Calculated properties

Formula & Case & Theory & Remark & Initial-state contribution to the O 1s binding energy shift from the average over O atoms in the defect-free film [eV] & Initial-state ΔBE(O 1s) vs. the same atom without the defect [eV] \\
\hline
amorphous InGaZnO4 (cooled at 3 K/ps) & O atom (bonded to 3 In and 1 Ga; to 2 In and 1 Ga without the defect; 3.62 Å from the defect) at an O vacancy (charge 0; the missing O was bonded to 2 Ga and 1 Zn; nearest metals Zn at 1.4 Å, Ga at 1.6 Å, Ga at 2.6 Å, Ga at 3.2 Å and Zn at 3.5 Å) & r2SCAN meta-GGA & not checked against measurements; a learned potential made the glass; with the core hole its sign may differ & 0.38 & 0.33 \\